In2PAs (Ima2); MACE-MPA-0 (machine-learned potential); Hill shear modulus: 24.26 GPa; Young's modulus (Voigt–Reuss–Hill average): 64.22 GPa; maximum phonon frequency at Γ (simulation cell): 304.3 1/cm; total-energy difference E − E(ordered R3m): -2.421 meV atom⁻¹; Hill-averaged Poisson ratio: 0.324; estimated Vickers hardness (empirical correlation): 3.663 GPa
Cd2PI (R3m, #160); PBE+D3(BJ); Hill shear modulus: 6.85 GPa; Young's modulus (Voigt–Reuss–Hill average): 19.08 GPa; C11: 67.03 GPa; C12: 35.17 GPa; C13: 11.35 GPa; C33: 38.70 GPa
iron nickel silicide FeNiSi4 (R-3m, #166); PET-OMat-S (machine-learned potential); Hill shear modulus: 43.59 GPa; Young's modulus (Voigt–Reuss–Hill average): 118.8 GPa; C11: 209.8 GPa; C12: 114.2 GPa; C13: 109.2 GPa; C33: 214.9 GPa
ordered HgS0.5Se0.5 (P-4m2, #115); PBE (remark: doubtful: the k-mesh, or the interpolation on it, may be too coarse); Hill shear modulus: 13.38 GPa; Young's modulus (Voigt–Reuss–Hill average): 36.60 GPa; C11: 70.20 GPa; C12: 27.37 GPa; C13: 41.00 GPa; C33: 56.17 GPa